Compound & Space group & Functional & Formation energy [eV per atom] \\
\hline
Mg3AlSn4 & Pmmm & BEEF-vdW & 0.00 \\